Computed values

Q: What does SCAN0 give for Ca6SeS4 (C2/m) (remark: doubtful: it includes the strain energy of another functional's geometry)?
A: The formation energy referenced to the C2/m phases of Ca6S5 and Ca6Se5 is 4.017 meV/atom.